{"compound": "ZnRh2Se4", "space_group": "Fd-3m", "method": "r2SCAN meta-GGA", "formation enthalpy [eV per atom]": -0.60}